Simulation summary

Task: estimate the r²SCAN+rVV10 result for Ge2P2S6 in R-3.
Answer: barrier height for layer gliding 1.58 meV/Å^2 and barrier height for layer gliding (at the higher-barrier gap where there are two) 1.58 meV/Å^2

Task: estimate the r²SCAN+rVV10 result for TaSe in R$\bar{3}$m.
Answer: barrier height for layer gliding 1.56 meV/Å^2 and barrier height for layer gliding (at the higher-barrier gap where there are two) 1.56 meV/Å^2

Q: What does r²SCAN+rVV10 give for Ga$_2$Fe$_2$S$_5$ in P6$_3$/mmc?
A: The barrier height for layer gliding is 1.38 meV/Å^2 and the barrier height for layer gliding (at the higher-barrier gap where there are two) is 1.38 meV/Å^2.

Task: estimate the r²SCAN+rVV10 result for α-gallium germanium telluride.
Answer: barrier height for layer gliding 1.80 meV/Å^2 and barrier height for layer gliding (at the higher-barrier gap where there are two) 1.80 meV/Å^2